Simulation summary

- CaGeF6 in #148: HSE06 magnetic moment per atom 0.00 μ_B/atom
- RaNi2GeP in P4/nmm: r²SCAN elastic shear modulus 30 GPa, tensile modulus 78 GPa
- caesium peroxide in #71: derived from G0W0 with the Bethe-Salpeter equation (from r²SCAN) calculated absolute deviation of the optical gap from 3.9 eV 0.79 eV
- CaAlB3 in Pnma: PBE ΔEf -0.17 eV per atom
- CuMnF4 in P21/c: r²SCAN max. atomic moment 4.08 μB, volume magnetization μ0M 0.64 T, magnetic energy difference ΔE = E_other − EFM (lowest-energy other order) 6 meV per magnetic atom
- RbW2OF5 in F222: r²SCAN+rVV10 mean atomic volume 14.4 A^3/atom
- CrRbSe2 in #160: r²SCAN D_calc 4.93 g/cm^3, decomposition energy (negative if stable) -21 meV per atom, energy of cohesion 3.41 eV per atom
- NiNaF2 in #123: HSE06 calculated Eg 2.00 eV
- Au9Y in #12: r²SCAN ΔEf -0.28 eV per atom
- Mo2Nb2O11 in #5: r²SCAN mean atomic volume 15.7 A^3/atom
- Co2ThGe2 in #139: r²SCAN energy of antiparallel relative to parallel spins with identical cell and atomic positions 8.4 meV per magnetic atom, change in E_AFM − EFM per 1% volume expansion -0.44 meV per magnetic atom, relative volume difference between parallel and antiparallel spin alignments (parallel minus antiparallel) -0.12 %, ratio of magnetic moment magnitudes, parallel to antiparallel spin order 1.06
- U3N2Se2 in #166: PBE calculated Eg 0.00 eV
- InPb2SbO6 in #146: r²SCAN+rVV10 D_calc 9.12 g/cm^3, decomposition energy (negative if stable) 45 meV per atom, energy of cohesion 4.46 eV per atom
- CdY2Li2Te5 in #156: DD-r²SCANH with spin-orbit coupling calculated Eg 1.65 eV
- strontium diazide in #227: r²SCAN mean atomic volume 84.2 A^3/atom
- CdTl2F4 in #139: DD-RSH-CAM with spin-orbit coupling calculated Eg 6.33 eV